Computed values

Crystal, Space group, System, Theory, Remark, Result, experiment
SnGe2, "P-3m1, no. 164", "neutral tin-site vacancy, 24-atom cell, Ge-rich", DFT-PBEsol, -, ΔE_f 2.49 eV, -
zinc-blende ZnS, "F-43m, no. 216", "sulfur-site selenium, 1 in 16", HSE06@PBE, -, calculated widest DOS gap near the Fermi level E_F 3.230 eV; calculated ε(lowest unoccupied) − ε(highest occupied) 3.230 eV, "undoped ZnS (β, F-43m): band gap = 3.54 eV (300 K)"
tetragonal MoSi2 (001), -, 3.9 Å film, DFT-PBEsol, -, electron work function 4.43 eV, MoSi2 (I4/mmm): work function = 4.73 eV
Sn2SSe, R-3m, "neutral S vacancy, 32-atom cell", DFT-PBE, -, calculated ε(lowest unoccupied) − ε(highest occupied) 0.000 eV, -
Ni2CoSi6, "P-3m1, no. 164", "silicon-site aluminum (next to 3 Co, 1 Ni and 6 Si), 1 in 24", DFT-PBEsol, -, density of states within about 0.4 eV of the Fermi energy 0.215 states/eV per atom, -
Ta2Si, "I4/mcm, no. 140", "silicon-site tin, 12.5% Sn", r2SCAN+SOC, -, density of states within about 0.4 eV of the Fermi energy 0.507 states/eV per atom, -
B3AlN4, "P3m1, no. 156", -, HSE06@PBE, -, calculated energy gap 4.96 eV, -
ordered In0.5Ga0.25Al0.25As, "Pm, no. 6", -, DFT-PBE, -, ΔE_f -0.29 eV atom⁻¹, -
moganite (SiO2), "C2/c, no. 15", "(001) face, 13.7 Å film", DFT (LDA), -, electron affinity 5.00 eV, "SiO2 (amorphous): electron affinity = 0.9 eV (300 K, approximate)"
Ag2In3, P-3m1, -, DFT (r2SCAN), -, a-axis lattice constant 4.733 Å; unit-cell parameter c 5.909 Å; D_calc 8.115 g/cm³; average nearest-neighbor distance 2.868 Å; minimum nearest-neighbour distance 2.861 Å, -
GaAl5N6, P31m, -, DFT (r2SCAN), -, a-axis lattice constant 5.400 Å; unit-cell parameter c 5.018 Å, -
TiCo3Al2, Pmma, -, DFT-PBE, -, a-axis lattice constant 5.787 Å; b-axis lattice constant 2.917 Å; unit-cell parameter c 8.646 Å; D_calc 6.340 g/cm³; average nearest-neighbor distance 2.499 Å; average nearest-neighbor distance around Ti (CN = 8) 2.506 Å, -
3R-WS2, "R3m, no. 160", -, HSE06@PBE, -, calculated direct band gap 2.362 eV, "smallest direct gap = 2.06 eV (3R, 77 K, A exciton transition energy, exciton binding not added)"
ZnNaAs, "P4/nmm, no. 129", "arsenic-site tellurium, under +2.25% of biaxial strain in the (001) plane, 6.25% Te", WC, -, calculated widest DOS gap near the Fermi level E_F 0.341 eV; calculated ε(lowest unoccupied) − ε(highest occupied) 0.000 eV, -
W2Se3S, Cm, -, PBE+D3(BJ), -, volume 19.2 Å³/atom, -
TaSiC2 (11-20), "R3m, no. 160", 4.8 Å film, DFT-PBE, -, density of states within about 0.2 eV of the Fermi energy 0.291 states/eV per atom, -
Ga2AsBi, R3m, "(11-20) surface, 6.4 Å film", vdW-DF-cx, -, density of states within about 0.2 eV of the Fermi energy 0.107 states/eV per atom, -
Si4Ge3C, "P-43m, no. 215", "silicon-site phosphorus, 1 in 16", PET-MAD-S 1.6 (machine-learned potential), -, substitution energy E_sub 0.29 eV, -
ordered MoAs0.5P0.5 (100), "Pmn21, no. 31", 8.2 Å film, WC, doubtful: it includes the strain energy of another functional's geometry, γ_surf 2.10 J m⁻², -
PbSe, "Cmcm, no. 63", "nanosheet, 2 layers", rev-vdW-DF2, -, average nearest-neighbor distance 2.831 Å; thickness between the outermost atoms 8.846 Å; average interlayer spacing 5.995 Å, -
zinc-blende GaN, F-43m, "(110) surface, 6.4 Å film", PBE0@PBE, -, E_vac − E_VBM 7.00 eV, GaN (P63mc): ionisation energy = 7.5 eV (p-type; sum of electron affinity and band gap)
Hf2Zr3CN4, Cm, "neutral N vacancy (site 2 of 4), 30-atom cell, from the pure elements", optB88-vdW, doubtful: it includes the strain energy of another functional's geometry, ΔE_f 3.88 eV, -
ordered HgTe0.75Se0.25, "P-43m, no. 215", "mercury-site zinc, 1 in 16", PBE0, -, calculated widest DOS gap near the Fermi level E_F 0.958 eV; calculated ε(lowest unoccupied) − ε(highest occupied) 0.958 eV, -
HfSeTe, P3m1, "sheet, 1 layer", PBE+D3(BJ), -, ΔE_f -0.95 eV atom⁻¹, -